{"compound": "otherwise H-covered InN(0001)", "system": "reaction Ga(C2H5)3(g) + NH2* → NH(Ga(C2H5)2)* + C2H6(g) (exchange with a surface group; the two bonds swap partners) at a surface In atom, H on three top atoms in four, a neighbouring In bears H, 1.30 nm² cell", "method": "r2SCAN+rVV10", "remark": "the saddle covers only a later part of the step; the surface rearranged as it relaxed", "R(Ga-N) in the transition-state geometry, new bond [Å]": 1.94, "R(C-H) in the transition-state geometry, new bond [Å]": 1.34, "TS bond length of the Ga–C bond that is cleaved [Å]": 4.25, "TS bond length of the N–H bond that is cleaved [Å]": 1.48, "ν_i(TS), lower bound [1/cm]": 1306}